DFT results

With DFT (PBEsol), we obtain for Pd3Al (I4/mmm) a bulk modulus B of 190 GPa.
Calculations on ScAgCuZn (F-43m) with hybrid DFT (HSE06) yield a bulk modulus B of 92 GPa.